We ran HSE06+D3(BJ) on an arsenic atom occupying a germanium lattice site (site 2 of 2) in GeNO2 [Pm] (1 in every 8 substituted) and found that its theoretical maximum bandgap in the neighbourhood of the Fermi energy is 2.394 eV, its theoretical electronic gap between occupied and empty levels is 1.665 eV, its total spin moment ms of the cell is 1 Bohr magnetons and its maximum site-projected spin moment is 0.217 Bohr magnetons.

We ran r2SCAN on HgZn3Se4 [P3m1] and found that its lattice parameter a is 4.075 Å and its unit-cell parameter c is 13.53 Å.

When the (11-20) surface of Ni2AgIn2 [P3m1] (8.6 Å film) is calculated with HSE06, the work function Φ is 4.28 eV.

When an osmium atom occupying an iron lattice site (site 2 of 3) in Fe6GaSi [P4/mmm] (8.33% Os-doped) is calculated with PBEsol, the density of states N(E) averaged over approximately EF ± 0.4 eV is 1.046 states/eV per atom, the DOS spin polarization near EF is 12.59 %, the total spin moment ms of the cell is 18.33 Bohr magnetons and the maximum site-projected spin moment is 2.576 Bohr magnetons.

When a neutral vacancy on the nitrogen sublattice in Hf4ZnInN2 [P-6m2] (cell size N_atoms = 32) is calculated with PBEsol, the density of states N(E) averaged over approximately EF ± 0.4 eV is 0.446 states/eV per atom.

When ZrPtPd2 [P4/mmm] is calculated with optB88-vdW (remark: doubtful: the average over energy may be far from the value at the Fermi level itself, and can even change the other way), the density of states N(E) averaged over approximately EF ± 0.4 eV is 0.472 states/eV per atom.

When a (010) slab of Y4N2S2Se [C2/m] (5.7 Å thin film) is calculated with HSE06, the theoretical minimum vertical band gap is 1.779 eV.

We ran r2SCAN+SOC on a gallium atom occupying a titanium lattice site in Heusler TiCu2Al (1 in every 8 substituted) and found that its density of states N(E) averaged over approximately EF ± 0.4 eV is 0.387 states/eV per atom.

When a (11-20) slab of Sc4SnBiN2 [P-6m2] (8.3 Å thin film) is calculated with EV93, the density of states N(E) averaged over approximately EF ± 0.2 eV is 0.672 states/eV per atom.

When Cs2U2HfTiTe10 [P2/m] is calculated with PBEsol+SOC, the magnetic moment per atom is 0.17 μ_B/atom.

We ran v2-sregTM on a (010) slab of cementite-type Cr3C (16.5 Å thin film) and found that its density of states N(E) averaged over approximately EF ± 0.2 eV is 0.904 states/eV per atom.

When a (110) slab of Y2PdGa [P4/mmm] (9.9 Å thin film) is calculated with r2SCAN+SOC, the work function Φ is 3.45 eV.